{"formula": "triclinic C13H17NO3SSe2", "sg": "P-1", "xc": "r2SCAN+SOC", "energy separation of the spin-split valence bands [meV]": 0.00, "valence-band spin-splitting coefficient α [eV Å]": 0.00, "conduction-band spin splitting [meV]": 0.00, "spin-splitting coefficient αCB [eV Å]": 0.00}
{"formula": "orthorhombic Ga2RhSc", "sg": "Cmcm", "xc": "r²SCAN", "EFG tensor eigenvalue Vzz for Ga [×10²¹ V/m²]": 4.86, "ηQ(Ga)": 0.04, "magnitude of CQ(Ga) [MHz]": 20.1, "highest Ga NQR frequency [MHz]": 10.1}
{"formula": "Zr3InN", "sg": "R-3c", "xc": "r²SCAN", "g(EF) [per eV per atom]": 0.59}
{"formula": "trigonal Nb2YRb3O8", "sg": "P-3m1", "xc": "r2SCAN+SOC", "energy separation of the spin-split valence bands [meV]": 0.00, "valence-band spin-splitting coefficient α [eV Å]": 0.00, "conduction-band spin splitting [meV]": 0.00, "spin-splitting coefficient αCB [eV Å]": 0.00}
{"formula": "Sr2CaAl2Sb4", "sg": "C2/m", "xc": "HSE", "calculated bandgap [eV]": 0.18}
{"formula": "NaYVO4F", "sg": "C2/m", "xc": "r²SCAN", "effective electron mass at 2° to the [10−1] direction [m_0]": 1.5, "effective electron mass in the b direction [m_0]": 2.0, "effective electron mass at 20° to the [101] direction [m_0]": 2.6}
{"formula": "monoclinic SnAgTl2Te4", "sg": "C2", "xc": "r2SCAN+rVV10", "shortest Ag–Te distance [angstrom]": 2.78, "shortest Sn–Te distance [angstrom]": 2.78, "shortest Tl–Te distance [angstrom]": 3.14}
{"formula": "monoclinic ordered Hf2NiAs0.5P0.5", "sg": "Pm", "xc": "r²SCAN", "CIELAB lightness": 71, "CIE a*": 3, "colour coordinate b*": 3, "CIE 1976 a,b chroma": 4}
{"formula": "orthorhombic PtLa2O4", "sg": "Cmce", "xc": "r²SCAN", "energy separation between the two highest valence bands [eV]": 0.00}
{"formula": "hexagonal SnPd2", "sg": "P63/mmc", "case": "Sn-119 Mossbauer data", "xc": "r²SCAN", "Sn IS vs. CaSnO3 or SnO2 [mm/s]": 1.55, "nuclear quadrupole splitting of Sn [mm/s]": -1.06, "EFG tensor eigenvalue Vzz for Sn [×10²¹ V/m²]": 12.7, "ηQ(Sn)": 0.00}
{"formula": "rhombohedral SnIr2RuSc4", "sg": "R-3m", "xc": "r²SCAN", "modulus of elasticity in shear [GPa]": 56.8, "elastic modulus [GPa]": 150, "Poisson ratio (ν)": 0.32, "mass per unit volume [g/cc]": 9.16, "hydrostatic bulk modulus [GPa]": 139, "elastic anisotropy (universal index)": 0.53}
{"formula": "hexagonal BiZnMg14", "sg": "P-6m2", "xc": "r²SCAN", "CIELAB lightness": 94, "CIE a*": 0.00, "colour coordinate b*": 0.00, "CIE 1976 a,b chroma": 0.00}